First-principles data

Me2AlCl on silicon(100)-(2×1) with one Cl atom on each dimer atom, molecularly adsorbed at 0.85 per nm²
functional: rev-vdW-DF2//r2SCAN+rVV10
remark: not checked against measurements; at best metastable, as a reacted form is lower in r2SCAN+rVV10
E(adsorbate/surface) − E(surface) − ½E([AlMe2Cl]2): 0.28 eV

zinc blende GaN with Y on 33.3% of the cation sites, stress-free, one quasi-random Ga32Y16N48 cell
functional: GGA-PBEsol
remark: not checked against measurements
a-axis lattice parameter: 4.736 Å

amorphous multicomponent oxide with In, Ga and Zn cations in a mole ratio of 2:1:1, In atom (bonded to 5 O; to 6 O without the defect; 2.62 Å from the defect) at an O vacancy (charge +2; the missing O was bonded to 3 In and 1 Zn; nearest metals In at 2.4 Å, Zn at 2.5 Å, In at 2.6 Å, In at 2.6 Å and In at 3.4 Å)
functional: r²SCAN
remark: not checked against measurements; a learned potential made the glass; without the cell's charged background, about 0.2 eV higher per unit of positive charge; with the core hole its sign may differ
initial-state In 1s binding energy relative to the average for indium in the defect-free film: 0.06 eV
In 1s binding energy shift in the initial-state approximation, relative to the same atom without the defect: 0.16 eV

isolated B⁰–Os⁰ atom pair, lowest-energy electronic solution found, vs. two non-interacting atoms
functional: scalar-relativistic ωB97M-V
remark: not checked against measurements; lacks spin-orbit coupling, which matters here
two-body interaction energy at 0.7 Å separation: 189.4 eV
two-body interaction energy at 0.8 Å separation: 110.5 eV
two-body interaction energy at 0.9 Å separation: 64.88 eV
two-body interaction energy at 1 Å separation: 37.79 eV
two-body interaction energy at 1.1 Å separation: 20.42 eV
two-body interaction energy at 1.2 Å separation: 9.924 eV

SiCl₃N(CH₃)₂ adsorbed on the Co/Si-terminated CoSi₂(110) surface
functional: optB88-vdW//rev-vdW-DF2
remark: the same calculation in rev-vdW-DF2 missed its lab check on binding energies
harmonic Gibbs free energy of adsorption at 10 Pa and 200 °C: 0.49 eV
harmonic Gibbs free energy of adsorption at 10 Pa and 300 °C: 0.76 eV
harmonic Gibbs free energy of adsorption at 10 Pa and 400 °C: 1.02 eV

Rh2Si (space group Pnma), Si on Rh's site, the 4c Rh site whose nearest neighbor is Si at 2.47 Å
functional: PBEsol + dilute-defect thermodynamics
remark: not checked against measurements
effective energy of formation of the defect at low temperature, stoichiometric crystal: 2.59 eV

overall reaction MoCl₅(g) + (5/6) (CH₃)₂NNH₂(g) = Mo(s) + (5/3) HCN(g) + 5 HCl(g)
functional: CCSD(T) with measured sublimation enthalpies
ΔHr at 298 K: 0.55 eV

reaction Ni(iPr-amd)2* → Ni(iPr-amd)* + iPr-amd* on Ni-terminated δ-Ni2Si(100) (axes b < a < c), iPr-amd: N,N'-diisopropylacetamidinate
functional: rev-vdW-DF2
remark: DFT didn't follow the whole path
stretched Ni-N bond length in the TS geometry (bond breaking): 3.41 Å
modulus of the imaginary harmonic frequency of the transition structure on a rigid slab: 12 cm⁻¹
total net Bader charge of the adsorbed species in the TS geometry: -0.50 e
ΔE_ZPE‡ for the forward reaction: -0.04 eV

reaction CH₃(a) → CH₂(a) + H(a) on PtSi(011), Si termination, b < a < c axis convention
functional: harmonic transition-state theory on rev-vdW-DF2
remark: this method missed its lab check on barriers
log10 of the forward rate constant in s⁻¹ at 200 °C: -6.5
log10 of the forward rate constant in s⁻¹ at 300 °C: -3.2
log10 of the forward rate constant in s⁻¹ at 400 °C: -0.9
base-10 logarithm of the per-site reverse rate constant in s⁻¹ at 300 °C and unit coverages: 4.3

a-InGaZnO₄ obtained at a quenching rate of 270 K ps⁻¹, H atom (neighbours Zn at 1.63 Å (which has 3 O), Zn at 2.13 Å (3 O), In at 2.16 Å (5 O); nearest O at 2.63 and 2.78 Å) at an O vacancy holding one H (charge 0; as H on metal; the missing O was bonded to 1 In, 1 Ga and 2 Zn; nearest metals Zn at 1.7 Å, In at 2.1 Å, Ga at 2.3 Å, Zn at 2.4 Å and In at 3.4 Å)
functional: r²SCAN
remark: a learned potential made the glass; it may ionize in a larger cell; this form is never the stable one in HSE06
s-orbital spin population in the atom's PAW sphere: 0.035 electrons

a-HfO₂ (6.7 F/nm²), Cl atom (bonded to Hf of the surface) of reacted MoO2Cl2 (split into ClMoO2 (on Hf and O) and Cl (on Hf)), adsorption density 0.84 nm⁻²
functional: HSE06 ΔSCF on r2SCAN+rVV10 geometries
remark: its lab check passed, but had no case like this; one small patch, and a learned potential made the glass; the surface is metastable, as it has a lower form; other products may be lower
Cl 2p3/2 BE (vs. E_vac of the adsorbate-free surface, one-point calibration to experiment): 203.52 eV

gas-phase reaction WF6 + SiH3NHSiH3 → W(N(SiH3)2)F5 + HF, second reactant: a molecular model of an imide bridge; surface modeled: silicon nitride
functional: r2SCAN-D4//ωB97X-D3(BJ)
remark: not checked against measurements
activation enthalpy at 298 K relative to the separated reactants on the singlet surface: 99.3 kJ/mol

face-centered cubic Rh, Ni_Rh defect
functional: r²SCAN
remark: the same calculation in PBEsol missed its lab check
one third of the trace of the isotropic elastic dipole tensor, Tr(P)/3 (positive if the defect expands the lattice): -4.1 eV

the gas-phase dissociative electron attachment e⁻ + GeMe3(vinyl) → GeMe3 + C2H3⁻
functional: CCSD(T)//ωB97X-D3(BJ)
remark: not checked against measurements
reaction threshold energy from thermochemistry at 0 K: 3.18 eV

isolated slab with 8 metal-atom layers built from bulk P21/c Hf₀.₅Zr₀.₅O₂ in the (011) orientation, alternating Hf/Zr planes, (1×2) surface cell, no adsorbates
functional: r2SCAN+rVV10
remark: not checked against measurements; the k-mesh can miss a band edge
energy from the valence band maximum to the vacuum level (average of both surfaces): 6.29 eV
electron affinity E_vac − EC (avg. of both sides): 2.09 eV
theoretical band gap (counting any surface states): 4.21 eV

gaseous Cr(CO)5(PF3)
functional: PBE0-D3(BJ)
coordination bond length Cr-C, central atom to ligand: 1.885 Å
coordination bond length Cr-P, central atom to ligand: 2.204 Å
IAO charge on the central Cr: 0.19 e
Bader charge of the central Cr atom: 1.07 e

HfAl₂O₅ in non-crystalline form, reaction Al-O + HF → Al-F + H-O of one molecule with one Al-O bond, attack at Al 6-fold coordinated by O, leaving O 3-fold coordinated by Al at 89° and 120° to the reacting bond, one 1.88 Å bond chosen for low product energy
functional: rev-vdW-DF2 on r2SCAN+rVV10 geometries
remark: the same calculation in r2SCAN+rVV10 missed its lab check on reaction energies; a learned potential made the glass; other bonds change too; the search is unsure in glasses with a metal; the molecule falls apart with no barrier; includes a lasting rearrangement of the glass
ΔE_rxn (vs. free molecule + empty glass, negative = favourable): -1.34 eV

amorphous Si3N4 with 4.3 NH2 and 4.3 NH per nm², bis(ethylcyclopentadienyl)ruthenium adsorbed on a full inhibitor layer of butanoic acid (bound by nPrCOOH + NH2* → C4H7O2* + NH3; 4.3 per nm²), less one molecule per cell,, 1.16 nm² cell
functional: rev-vdW-DF2//r2SCAN+rVV10
remark: not checked against measurements; one patch of a glass that a learned potential made; the slab has a lower form
non-dissociative adsorption energy (negative if bound): -0.68 eV

Ta(NMe2)5 adsorbed on α-cristobalite SiO2(101) with 2.4 OSiMe3 and 2.4 OH per nm², molecularly adsorbed at 0.61 per nm²
functional: r2SCAN+rVV10
remark: one of several forms of this termination
nearest nonbonded approach of adsorbate H to surface H: 2.10 Å
largest change in d(Ta–N) from the free to the adsorbed molecule: 0.017 Å

an isolated pair of neutral Br and Pd atoms, lowest electronic state found, spin-unrestricted
functional: scalar-relativistic PBE0
remark: unlike r2SCAN's
net number of unpaired spins at a separation of 0.35 Å: 3

zinc-blende AlAs (space group F-43m), O migration by the interstitial mechanism, path: the lowest for long-range travel, charge -2
functional: GGA-PBEsol
remark: not checked against measurements
activation energy for migration: 2.15 eV

gas-phase dissociation Si(CH2SiMe3)F3 → Si(CH2SiMe3)F2 + F
functional: PBE0-D3(BJ)//ωB97X-D3(BJ)
remark: not checked against measurements
BDE at 0 K: 6.76 eV

C15 LaPt₂, structure optimized with r2SCAN
functional: LAK + Boltzmann transport with a constant mean free path
remark: the same calculation in r2SCAN missed its lab check
ordinary Hall coefficient R0 in the weak-field limit at 295 K (negative for electron-like carriers): 16.6 ×10⁻¹⁰ m³/C

Hf-doped SnO₂ (P42/mnm, 6.25% of Sn sites substituted, 1.7×10²¹ cm⁻³), neutral dopants on a regular lattice, r2SCAN cell of the dopant-free crystal, SOC off
functional: LAK on r2SCAN geometries
remark: not checked against measurements
relative conduction band velocity at EF assuming one electron per dopant (doped over undoped, with the dopant-array band-folding correction): 0.98
unfolded conduction-band spectral weight at the Fermi level expected for one electron per dopant: 94 %
Hf character of the conduction band at the Fermi level corresponding to one electron per dopant: 0.8 %
replaced-atom character of the undoped conduction band at the energy corresponding to a filling of one electron per dopant: 3.4 %

an SnS-type monolayer of SnTe, at +4% strain along the armchair axis with the other axis held, uniform polarization reversal at fixed lattice, s is the path length over all atoms
functional: r2SCAN+rVV10
remark: not checked against measurements
metal-atom polar displacement along the armchair axis (s = 0.08 Å): 0.29 Å
metal-atom polar displacement along the armchair axis (s = 0.17 Å): 0.23 Å
metal-atom polar displacement along the armchair axis (s = 0.25 Å): 0.17 Å
metal-atom polar displacement along the armchair axis (s = 0.34 Å): 0.09 Å
metal-atom polar displacement along the armchair axis (s = 0.44 Å): 0.00 Å

cleavage of CHCHCCCHCH* into CHCHCCCH* and CH* on IrSi(011) terminated by Si (axis convention b < a < c)
functional: rev-vdW-DF2
length of the breaking C-C bond at the TS: 2.57 Å
modulus of the imaginary harmonic frequency of the transition structure on a rigid slab: 248 cm⁻¹
total net Bader charge of the adsorbed species in the TS geometry: -2.38 e
ΔE_ZPE‡ for the forward reaction: -0.09 eV

AlBr₂ on Al-terminated Al₃Ti(110)
functional: rev-vdW-DF2
d(Al_ads–Ti_surf), shortest: 2.58 Å
d_min(Al_ads-Al_surf): 2.89 Å
d(Br_ads–Al_surf), shortest: 2.80 Å
length of the Al–Br bond in the adsorbed state: 2.41 Å

anatase TiO2 with 1 Ca for Ti and 2 Ta for Ti in 16 formula units, lowest arrangement found, stress-free, space group P1
functional: r2SCAN+rVV10
remark: not checked against measurements
Δr_max(O) from the ideal site: 0.32 Å

aqueous hydrolysis step [Ge(C₆H₄O₂)(OH)₃]⁻ + H₂O → [Ge(C₆H₄O₂)(OH)₄]²⁻ + H⁺, ligand, in any protonation state: catecholate
functional: ωB97M-V/SMD//B3LYP-D4 with no outer waters and a literature proton hydration energy
remark: this method missed its lab check; the method's mean absolute error on like measurements is 4.1 log units
acid dissociation constant (pKa) at 25 °C: 14.4
ΔrG° at 25 °C: 82.1 kJ/mol

the reaction CH2OH* → HCHO* + H* on Si-terminated Mo5Si3(110)
functional: rev-vdW-DF2
stretched O-H bond length in the TS geometry (bond breaking): 1.26 Å
modulus of the imaginary harmonic frequency of the transition structure on a rigid slab: 1336 cm⁻¹
total net Bader charge of the adsorbed species in the TS geometry: -1.08 e
ΔE_ZPE‡ for the forward reaction: -0.16 eV

amorphous In-Ga oxide (In:Ga = 1:1), O atom (bonded to 1 In and 2 Ga; 2.69 Å from the defect) at an O vacancy holding one H (charge +1; as H on metal; the missing O was bonded to 3 In; nearest metals In at 2.0 Å, In at 2.1 Å, In at 2.5 Å, Ga at 3.2 Å and In at 3.5 Å)
functional: r²SCAN
remark: not checked against measurements; a learned potential made the glass; without the cell's charged background, about 0.2 eV higher per unit of positive charge; with the core hole its sign may differ
initial-state O 1s binding energy relative to the average for oxygen in the defect-free film: 0.56 eV
O 1s binding energy shift in the initial-state approximation, relative to the same atom without the defect: 0.18 eV

gas-phase dissociative electron attachment e⁻ + Ru(cod)(CO)2 → Ru(cod)(CO)⁻ + CO, cod: 1,5-cyclooctadiene
functional: PBE0-D3(BJ)//ωB97X-D3(BJ)
remark: not checked against measurements
reaction threshold energy from thermochemistry at 0 K: 1.00 eV